crystal, symmetry, system, method, remark, result
tetragonal Mg2Mn2Ti, "I4/mmm, No. 139", -, mBEEF, doubtful, density of states within about 0.2 eV of the Fermi level 0.600 states/eV per atom; spin polarisation near the Fermi level -20.79 %; largest spin moment on one atom 3.646 μB
CuNiIn3, P3m1, -, r2SCAN, -, volume 18 Å³ per atom
hexagonal CoGe2Al6, "P-62m, No. 189", -, HSE06, -, density of states within about 0.2 eV of the Fermi level 0.158 states/eV per atom
orthorhombic BaCaAg2Sn2, "Imm2, No. 44", biaxially strained by -0.75% in the (100) plane, r2SCAN, without LO-TO splitting, highest zone-center phonon 159 cm⁻¹
quaternary Heusler CrFeCoGe, "F-43m, No. 216", -, PET-OMat-S (machine-learned potential), -, shear modulus (Hill average) 77.68 GPa; Young's modulus (Hill average) 207.2 GPa; elastic constant C11 262.5 GPa; elastic constant C12 180.0 GPa; elastic constant C44 118.5 GPa; Poisson's ratio (Hill average) 0.334
monoclinic CaGeS2, "Pm, No. 6", -, MACE-MPA-0 (machine-learned potential), without LO-TO splitting, highest zone-center phonon 233 cm⁻¹
monoclinic Cs3RbAu2AsP, "Pm, No. 6", using the Cs3KAu2AsP cell parameters, r2SCAN, doubtful, mean electronic relative permittivity 6.263; long-wavelength refractive index (mean over directions) 2.503
tetragonal La2PSb, "P4/mmm, No. 123", -, LDA, -, volume 30 Å³ per atom